Calculated properties

Task: estimate the r2SCAN+rVV10 and r2SCAN result for Ba5In4Te4S7 [Imm2].
Answer: largest longitudinal e 0.20 C/m², largest longitudinal d 9.3 pC/N, largest shear d 20.7 pC/N, size of hydrostatic d 0.8 pC/N, largest longitudinal g 90.2 mV m/N and largest thickness coupling k2 0.8 %

Q: What does r²SCAN give for AgAlGeO4 [I-4]?
A: The largest longitudinal e is 0.35 C/m², the largest longitudinal d is 5.7 pC/N, the largest shear d is 13.5 pC/N, the size of hydrostatic d is 0.0 pC/N, the largest longitudinal g is 92.9 mV m/N and the largest thickness coupling k2 is 1.7 %.

Q: What does r2SCAN+rVV10 and r2SCAN give for CdZnTeSe [Cc]?
A: The largest longitudinal e is 0.13 C/m², the largest longitudinal d is 2.1 pC/N, the largest shear d is 3.6 pC/N, the size of hydrostatic d is 0.4 pC/N, the largest longitudinal g is 23.2 mV m/N and the largest thickness coupling k2 is 0.2 %.

Q: What does r2SCAN+rVV10 and r2SCAN give for barium calcium cadmium antimonide (BaCaCdSb2) [Cmc21]?
A: The largest longitudinal e is 0.38 C/m², the largest longitudinal d is 8.0 pC/N, the largest shear d is 16.1 pC/N, the size of hydrostatic d is 0.2 pC/N, the largest longitudinal g is 46.9 mV m/N and the largest thickness coupling k2 is 1.4 %.

Task: estimate the r2SCAN+rVV10 and r2SCAN result for Ag2HgGeTeS3 [Cm].
Answer: largest longitudinal e 0.45 C/m², largest longitudinal d 10.6 pC/N, largest shear d 25.8 pC/N, size of hydrostatic d 5.1 pC/N, largest longitudinal g 81.4 mV m/N and largest thickness coupling k2 1.9 %

Task: estimate the r²SCAN result for calcium tantalum nitride (Ca2TaN3) [Cmc21].
Answer: largest longitudinal e 1.65 C/m², largest longitudinal d 38.6 pC/N, largest shear d 41.6 pC/N, size of hydrostatic d 14.9 pC/N, largest longitudinal g 207 mV m/N and largest thickness coupling k2 20.9 %

Q: What does r²SCAN give for lutetium yttrium oxide (Lu11Y5O24) [C2]?
A: The largest longitudinal e is 0.03 C/m², the largest longitudinal d is 0.1 pC/N, the largest shear d is 0.3 pC/N, the size of hydrostatic d is 0.1 pC/N, the largest longitudinal g is 1.1 mV m/N and the largest thickness coupling k2 is 0.0 %.

Task: estimate the r2SCAN+rVV10 and r2SCAN result for W7MoSe16 [P-6m2].
Answer: largest longitudinal e 0.02 C/m², largest longitudinal d 0.1 pC/N, largest shear d 0.3 pC/N, size of hydrostatic d 0.0 pC/N, largest longitudinal g 1.0 mV m/N and largest thickness coupling k2 0.0 %